calcium magnesium manganese hydride (CaMg2MnH8) (P-3m1) by DFT (r2SCAN) → average net Bader charge per Ca atom 1.55 e, average net Bader charge per Mg atom 1.67 e, average net Bader charge per Mn atom 0.37 e, average net Bader charge per H atom -0.66 e
P11H3 (Cm) by r²SCAN+rVV10 → formation enthalpy 0.03 eV/atom
Sc-Ag-Ga compound Sc2AgGa3 (P3m1) by DFT (r2SCAN) (remark: metallic, and in good metals electrons carry most of the heat) → electronic thermal conductivity κ_e at 300 K estimated using the Wiedemann-Franz law 25 W/mK, Pugh's ductility index (B/G) 1.59, longitudinal sound velocity 5.16 km/s, shear wave velocity 3.02 km/s, mean sound speed 3.35 km/s, characteristic Debye temperature Θ 378 K, minimum phonon thermal conductivity 0.90 W/mK
lanthanum selenide (La5Se6) (C2/m) by r²SCAN+rVV10 → stiffness coefficient c46 20.4 GPa
Ru-Rh compound Ru4Rh5 (I4/mmm) by DFT (r2SCAN) → PDOS(E_F) of ruthenium 4d orbitals per eV per atom of Ru 0.86, PDOS(E_F) of rhodium 4d orbitals per eV per atom of Rh 0.83
Ag3SbO4 (P4122) by DFT (r2SCAN) → average electron effective mass 0.40 m_e
ErKP2S7 (P21/c) by DFT (r2SCAN) → stiffness coefficient c44 17.6 GPa, stiffness coefficient c55 13.6 GPa, stiffness coefficient c66 7.1 GPa, stiffness coefficient c15 -2.3 GPa, stiffness coefficient c25 3.1 GPa, stiffness coefficient c35 0.9 GPa
La-Ir-Ga compound LaIrGa2 (P21/m) by DFT (r2SCAN) → average Bader volume of La 21.9 Å^3, average Bader volume of Ir 24.1 Å^3, average Bader volume of Ga 17.6 Å^3
Au-In-Sn compound Au12In3Sn (Pmm2) by DFT (r2SCAN) → average net Bader charge per Au atom -0.30 e, average net Bader charge per In atom 0.94 e, average net Bader charge per Sn atom 0.83 e
Y-Au-In compound Y5Au2In (I4/mcm) by DFT (r2SCAN) → N(E_F) with SOC 1.08 per eV per atom
4H-Cu (P63/mmc) by DFT (r2SCAN) → imaginary part of the interband dielectric function at 0.5 eV 3.0, imaginary part of the interband dielectric function at 0.75 eV 2.0, imaginary part of the interband dielectric function at 1 eV 2.2, imaginary part of the interband dielectric function at 1.25 eV 2.7, imaginary part of the interband dielectric function at 1.5 eV 12, imaginary part of the interband dielectric function at 2 eV 12
rubidium niobium fluoride (Rb3NbF6) (P-1) by r²SCAN shifted to the HSE06 gap → RI (long-wavelength limit) 1.47, electronic contribution to the dielectric constant 2.17, RI at 589 nm 1.48, zero-frequency electronic birefringence Δn(0) 0.018, optical anisotropy Δn (589 nm) 0.020, threshold energy for direct absorption of 1 per micrometer 4.69 eV
C18H30O2 (P-1) by r²SCAN+rVV10 → energy separation between the two highest valence bands 1.33 eV
iridium gold boride (IrAuB) (Fddd) by DFT (r2SCAN) → DOS at E_F 0.18 per eV per atom
Sr2Cs2SbP (P4mm) by r²SCAN+rVV10 → average Bader volume of Cs 44.9 Å^3, average Bader volume of Sr 22.5 Å^3, average Bader volume of Sb 64.5 Å^3, average Bader volume of P 54.1 Å^3
thallium cadmium manganese fluoride (Tl3CdMn2F9) (P-3m1) by r²SCAN+U → average electron effective mass 0.56 m_e